compound; case; functional; remark; result
Ge–Si oxidation by H₂O₂(aq) in SiGe modeled as the Ge(SiH₃)(OH)₂-SiH₃ cluster; stepwise oxidation mechanism, 3 additional explicit waters, etchant concentration 1 mol/L; PBE0-D3(BJ)/SMD//B3LYP-D4; this method missed its lab check; ΔG of the product complex vs. separated reactants (25 °C) -425.3 kJ mol⁻¹
isolated system of one neutral boron atom and one neutral cesium atom; lowest-energy electronic solution found, classical scattering integral over the repulsive part of the pair potential, energy as E_CM; scalar-relativistic r2SCAN; "not checked against measurements; the basis may hold a barely bound electron too tightly"; "momentum-transfer cross section at 1000 eV 0.740 Å²; momentum-transfer cross section at 3000 eV 0.308 Å²"
SiCl4 adsorbed on bare zinc-blende ZnS(110); non-dissociative adsorption, θ = 0.82 nm⁻²; r2SCAN+rVV10; "this method missed its lab check; at best metastable, as a reacted form is lower in r2SCAN+rVV10"; ΔE_ads (negative means binding) -0.56 eV
H-terminated Si(100)-(2×1), one H per surface dimer atom; MoOCl4 adsorbed, surface cell area 1.18 nm²; HSE06-D3(BJ)//r2SCAN+rVV10; "not checked against measurements; an electron probably moves on adsorption; its electronic state is in doubt"; adsorption energy for molecular (undissociated) adsorption, negative if favorable -0.87 eV
formation of Hhfac* and NH₂* from hfac* and NH₃* on Ir(111); Hhfac: hexafluoroacetylacetone (enol), hfac: hexafluoroacetylacetonate; rev-vdW-DF2; -; "d_TS(N-H), breaking bond 2.14 angstrom; length of the forming O-H bond in the transition state 1.01 angstrom; imaginary frequency of the transition state (magnitude, rigid slab) 145 1/cm; Q_ads^TS (Bader, net) -0.95 e; zero-point energy correction to the forward activation energy -0.07 eV"
elementary step Al(CH₃)I₂* + * → Al(CH₃)I* + I* on Mo(110); -; harmonic transition-state theory on r2SCAN+rVV10//rev-vdW-DF2; "the same calculation in rev-vdW-DF2 missed its lab check on barriers; the path may not begin at the reactant's pose"; log10 of the reaction probability per incident gas molecule at 300 °C 0.0
CdSnO₃ (perovskite); orthorhombic Pnma, fully relaxed, pseudocubic setting with a ≤ b ≤ c; PBEsol on r2SCAN+rVV10 geometries; not checked against measurements; "a-axis Born effective charge averaged over the O atoms -2.27 e; mean oxygen dynamical effective charge along the b axis -2.27 e; mean Born effective charge Z*_cc of O -2.25 e"
Cu on Zr's site in amorphous Ru50Zr50; mean over sites; PBEsol on r2SCAN geometries; "not checked against measurements; a learned potential made the glass; only 1 site gave a value; sites were chosen for an easy hop of the host's atom"; "vacancy binding energy, E_b, with a neighbouring Zr vacancy (positive if attractive) -0.14 eV; E_m into a neighbouring V_Zr 0.37 eV"
gaseous RuI(CO)3; name: tricarbonyliodoruthenium; ωB97M-V//ωB97X-D3(BJ); "not checked against measurements; unsure, as CCSD(T) disagrees"; adiabatic electron affinity (AEA) 2.64 eV
a-In-Ga-Zn-O (In:Ga:Zn = 1:3:2) containing an H_i defect; simulation cell of 168 atoms, sample ID 2; HSE06 (relaxed in HSE06) + transition-state theory with r2SCAN prefactors; "a learned potential made the glass; the activation energy is too high, to judge by measurements"; "log₁₀(D / cm² s⁻¹) in charge state +1 at 100 °C -19.2; log₁₀(D / cm² s⁻¹) in charge state +1 at 200 °C -15.3; log₁₀(D / cm² s⁻¹) in charge state +1 at 300 °C -12.7; log₁₀(D / cm² s⁻¹) in charge state +1 at 400 °C -11.0"
gas-phase dissociation BCpCl2⁺ → BCpCl + Cl⁺; -; ωB97M-V//ωB97X-D3(BJ); not checked against measurements; energy of dissociation at 0 K 9.64 eV
gas-phase protolysis Pt(CH3)2(cod) + HI → Pt(CH3)(cod)I + CH4; cod: 1,5-cyclooctadiene; PBE0-D3(BJ)//ωB97X-D3(BJ); the same calculation in ωB97M-V missed its lab check on activation energies; Δ‡H at 298 K (singlet PES, referenced to separated reactants) 6.8 kJ mol⁻¹
amorphous InGaZnO₄ with 6.9 OH/nm²; reaction O-H* + WF6 → O-WF5* + HF (first ligand exchange), 1.16 nm² supercell; ωB97M-V//r2SCAN+rVV10; "not checked against measurements; one patch of a glass that a learned potential made"; reaction energy at the most stable site found, from separated reactants to separated products -1.20 eV
coincidence interface of Al3Sc(111) with Ti-terminated TiN(111); 1:4 heterointerface supercell, azimuthal angle 0°, misfit strain of -3.4% and -3.4% accommodated in TiN; r²SCAN; "an idealized interface; the partner is strained, as a thick film wouldn't be"; "nearest-neighbor Al-N distance across the interface 3.82 angstrom; nearest-neighbor Al-Ti distance across the interface 2.82 angstrom; nearest-neighbor Sc-N distance across the interface 4.02 angstrom; nearest-neighbor Sc-Ti distance across the interface 3.00 angstrom"
bare W(110); ordered monolayer of the carboxylic acid C19H38O2 (R-COOH → RCOO* + ½ H2, R = octadecyl), 4.72 molecules per nm², 1 per cell; BEEF-vdW on rev-vdW-DF2 geometries; "this kind of calculation missed its lab check; such changes were mostly too negative"; coating-induced work function change -2.10 eV
amorphous mixed oxide of indium, gallium and zinc in the atomic proportions 4:2:3; "12 O atoms (those within 4 Å of the defect) at an O vacancy holding one H (charge +1; as H on metal; the missing O was bonded to 2 In and 2 Zn; nearest metals In at 2.0 Å, Zn at 2.2 Å, In at 2.3 Å, Zn at 2.6 Å and In at 3.4 Å)"; r²SCAN; "not checked against measurements; a learned potential made the glass; without the cell's charged background, about 0.2 eV higher per unit of positive charge"; mean initial-state chemical shift in O 1s binding energy with respect to the same sites in the defect-free host 0.11 eV